MGGAC predicts that the (001) facet of SrIrO4 [C2/c, no. 15] (10.2 Å thin film) has an ionization potential of 5.70 eV. PET-OMAD-S+D3(BJ) (machine-learned potential) predicts that an atomically thin sheet of Si2Te2I [P-1, no. 2] (1L) has a formation energy of -0.03 eV/atom. HSE06 predicts that the (100) facet of FeRhCo2 [I-4m2, no. 119] (3.6 Å thin film) has a work function of 4.31 eV. GAM gives the (100) surface of BaNiGa3 [I4mm] (4.4 Å film) a work function of 2.99 eV. HSE06 predicts that a Cd atom occupying a Na lattice site (CdNa) (8-fold site) in Na2PtSe2 [Cmc21, no. 36] (1 out of 12) has a calculated widest gap near the Fermi level of 1.340 eV and a calculated gap between filled and empty levels of 0.000 eV. optB88-vdW predicts that a Rh atom occupying a Co lattice site (RhCo) in CoPt3 [Pm-3m, no. 221] (1 out of 8) (remark: doubtful: it includes the strain energy of another functional's geometry) has a substitution energy of 0.16 eV. PET-MAD-S 1.6 (machine-learned potential) predicts that Li2RaGeTeSe3 [Cm] has a bulk modulus of 29 GPa. r2SCAN+SOC predicts that the (10-10) facet of Sc2RuAl3 [P63/mmc, no. 194] (13.7 Å thin film) has a work function of 3.54 eV. BEEF-vdW gives a neutral Li interstitial defect (Li_{i}) in Ca2SnGeSe4 [P2/m, no. 10] (supercell size: 32 atoms) a calculated widest gap near the Fermi level of 1.250 eV and a calculated gap between filled and empty levels of 0.000 eV. r2SCAN gives the (110) surface of AgCu7 [P4/mmm] (7.4 Å film) a surface energy of 1.53 J/m2. PET-OMat-S (machine-learned potential) gives Co2Sb3 [R-3c, no. 167] (remark: without LO-TO splitting) a highest zone-center phonon of 241 cm-1. HISS gives the (010) facet of MgPdF4 [Cmmm, no. 65] (6.7 Å thin film) an ionization potential of 9.20 eV. SG4 gives the (110) surface of AgCu4Zn5 [P4/mmm] (4.0 Å film) a work function of 4.33 eV. BEEF-vdW gives a Cu atom occupying a Mn lattice site (CuMn) in theta-MnN (1 out of 16) a density of states within about 0.4 eV of the Fermi level of 0.413 states/eV per atom, a spin polarisation near the Fermi level of 5.67 %, a net spin moment of the cell of 4.343 μB and a largest spin moment on one atom of 3.264 μB. r2SCAN predicts that neutral Sn on the Pd site (SnPd) in Pd4Zn2GaSn [P4/mmm, no. 123] (supercell size: 32 atoms) has a mean outward shift of the defect site's first shell of neighbours of 0.060 Å and a largest shift of a host atom of 0.235 Å. r2SCAN0 gives Ag2CuPTe4 [I-4] a calculated widest gap near the Fermi level of 1.533 eV and a calculated gap between filled and empty levels of 1.533 eV. N12 gives BaScAuS3 [P21/m, no. 11] a hole mass (harmonic mean over directions) of 0.629 m_e. MS-PBEl predicts that the (11-20) facet of CsScCdCl6 [P312, no. 149] (13.3 Å thin film) has a calculated smallest direct gap of 3.932 eV. r2SCAN gives the (010) surface of Fe2HfSi2 [Pbcm] (6.9 Å film) (remark: doubtful: it includes the strain energy of another functional's geometry) a surface energy of 2.34 J/m2. EV93 gives a neutral vacancy on the N sublattice (VN) in Ca4Pd2N [I4/mmm, no. 139] (supercell size: 35 atoms) a density of states within about 0.4 eV of the Fermi level of 0.471 states/eV per atom. HSE12s predicts that the (001) surface of CrCuAl [P4/nmm] (8.4 Å film) has a density of states within about 0.2 eV of the Fermi level of 0.390 states/eV per atom. SevenNet-l3i5 (machine-learned potential) gives K2SCl4Br2 [I4/m, no. 87] a formation energy of -0.96 eV/atom. SevenNet-0 (machine-learned potential) gives a neutral F vacancy in Sr3SeF3 [R-3] (28-atom cell, from the pure elements) a formation energy of 6.56 eV. PBEsol gives HfNbTi3C5 [I4mm, no. 107] a density of states within about 0.4 eV of the Fermi level of 0.236 states/eV per atom. r2SCAN+D4 predicts that a neutral O interstitial in Mg2AgF5 [Cmcm] (48-atom cell) has a net spin moment of the cell of 2 μB and a largest spin moment on one atom of 1.163 μB. r2SCAN+rVV10 gives neutral Pb on the Sn site (PbSn) (next to 3 Se) in PbSnSSe [Pm, no. 6] (32 atoms per supercell, pure elements as reference) a formation energy of -0.23 eV. PBEsol gives neutral Ge on the Si site (GeSi) in Mg2GeSi2O8 [C2/m, no. 12] (26 atoms per supercell, pure elements as reference) a formation energy of 3.14 eV. r2SCAN gives RuNi2Al3 [P4/mmm, no. 123] a volume of 12.3 Å³/atom. optPBE-vdW gives an atomically thin sheet of SiTe [Cmc21, no. 36] (3 ML) a cleavage energy of 0.32 J/m2. r2SCAN predicts that N substituting for O (site 2 of 3) in BaWO4 [P21/m] (1 in 16) has a lattice constant a of 4.219 Å, a lattice constant b of 5.778 Å, a lattice constant c of 7.581 Å, a mean distance from the doped site to its nearest neighbour of 1.875 Å and a change in volume per atom of -0.153 %. PBEsol gives Ta3Mo [Pmma, no. 51] a volume of 17.0 Å³/atom. optB88-vdW gives neutral Cu on the Sn site (CuSn) (next to 2 Au, 2 Cu and 8 Pd) in Pd6AuCu2Sn3 [Pmmm, no. 47] (supercell size: 24 atoms) a density of states within about 0.4 eV of the Fermi level of 0.350 states/eV per atom.